diamond cubic Si [Fd-3m], Mg on Si's site, charge +1, spin 3/2, about Td symmetry, nucleus: Si with 3 Si at 2.33 Å and 1 Mg at 2.59 Å, 2.59 Å from the atom with the most spin, mean of 4 alike
functional: DD-PBE0 on HSE06 geometries
remark: the isotropic part lacks core polarization
Si-29 contact hyperfine constant: -15.5 MHz
axial spin-dipolar term b of the ²⁹Si A-tensor (A∥ = a_iso + 2b): -11.5 MHz

β-Si3N4 [P63/m], O on N's site next to a vacancy of N, charge -1, spin 1/2, on the N site with 3 Si at a mean 1.73 Å and the N site with 3 Si at a mean 1.74 Å, about Cs symmetry, nucleus: Si with 3 N at 1.73 to 1.78 Å and 1 Si at 2.33 Å, 2.33 Å from the atom with the most spin, mean of 2 alike
functional: DD-PBE0 on HSE06 geometries
remark: the isotropic part lacks core polarization
Si-29 contact hyperfine constant: 34.4 MHz
axial spin-dipolar term b of the ²⁹Si A-tensor (A∥ = a_iso + 2b): -2.94 MHz

4H-carborundum, O_i–O_i center, 4H polytype, charge +1, spin 1/2, about Cs symmetry, nucleus: Si with 1 O at 1.71 Å and 3 C at 1.84 to 1.86 Å, 2.53 Å from the atom with the most spin
functional: PBEsol on HSE06 geometries
remark: this charge is never the stable one; the isotropic part lacks core polarization
Si-29 contact hyperfine constant: -35.1 MHz
axial spin-dipolar term b of the ²⁹Si A-tensor (A∥ = a_iso + 2b): -0.91 MHz

alpha-quartz silicon(IV) oxide, O_i defect, charge -1, spin 1/2, about C1 symmetry, nucleus: Si with 5 O at 1.64 to 1.80 Å, 1.7 Å from the atom with the most spin
functional: DD-PBE0 on HSE06 geometries
remark: the isotropic part lacks core polarization
Si-29 contact hyperfine constant: 63.2 MHz
axial spin-dipolar term b of the ²⁹Si A-tensor (A∥ = a_iso + 2b): -2.03 MHz

disilicon dinitride oxide [Cmc21], Fe_Si defect, charge -1, spin 5/2, about C1 symmetry, nucleus: Si with 1 O at 1.63 Å and 3 N at 1.67 to 1.74 Å, 2.99 Å from the atom with the most spin
functional: DD-PBE0 on HSE06 geometries
remark: the isotropic part lacks core polarization
Si-29 contact hyperfine constant: -2.41 MHz
axial spin-dipolar term b of the ²⁹Si A-tensor (A∥ = a_iso + 2b): -0.53 MHz

cubic indium sesquioxide, O_i–Si_In center, charge 0, spin 1/2, on the In site with 6 O at a mean 2.19 Å, about C1 symmetry, nucleus: Si with 4 O at 1.62 to 1.68 Å, part of the defect, 3.49 Å from the atom with the most spin
functional: DD-PBE0 on HSE06 geometries
remark: this charge is never the stable one; the isotropic part lacks core polarization
Si-29 contact hyperfine constant: -8.47 MHz
axial spin-dipolar term b of the ²⁹Si A-tensor (A∥ = a_iso + 2b): -3.65 MHz

HfSiO4 [I41/amd], vacancy of Si, charge +1, spin 3/2, about Cs symmetry, nucleus: Si with 4 O at 1.63 Å, 3.69 Å from the atom with the most spin
functional: DD-PBE0 on HSE06 geometries
remark: this charge is never the stable one; a lower, rearranged state exists; the state is in doubt; the ground state is unsure; the isotropic part lacks core polarization
Si-29 contact hyperfine constant: -7.78 MHz
axial spin-dipolar term b of the ²⁹Si A-tensor (A∥ = a_iso + 2b): -0.96 MHz

zinc-blende SiGe, V_Si–C_Si center, an ordered alloy, charge +1, spin 1/2, about Cs symmetry, nucleus: Si with 4 Ge at 2.39 to 2.47 Å, 2.47 Å from the atom with the most spin, mean of 2 alike
functional: r2SCAN on HSE06 geometries
remark: sensitive to the k-mesh; the isotropic part lacks core polarization
Si-29 contact hyperfine constant: -16.9 MHz
axial spin-dipolar term b of the ²⁹Si A-tensor (A∥ = a_iso + 2b): -3.64 MHz